{"compound": "(010) Pd2As surface", "space_group": "No. 36", "system": "As-terminated, with Pd and Pd beneath", "method": "DFT-r2SCAN", "Δz of surface As (positive away from the slab center) [Å]": -0.23}
{"compound": "(210) ScPtP surface", "space_group": "No. 62", "system": "P-terminated, with Sc beneath", "method": "DFT-r2SCAN", "Δz of surface P (positive away from the slab center) [Å]": 0.07}